TiSiO₄ (P2), antimony-on-titanium substitution (site 2 of 2), sublattice concentration 1/6
functional: DFT-PBE
lattice constant a: 5.915 Å
lattice constant b: 5.368 Å
lattice constant c: 9.393 Å
mean distance from the doped site to its 4 nearest neighbours: 1.977 Å
change in volume per atom: -0.678 %

CdHfO₃ (Cm)
functional: DFT-PBEsol
lattice constant a: 13.48 Å
lattice constant b: 3.261 Å
lattice constant c: 5.587 Å
density: 9.169 g/cm³
mean distance to the nearest neighbour: 2.098 Å
β of the conventional cell: 90.68 °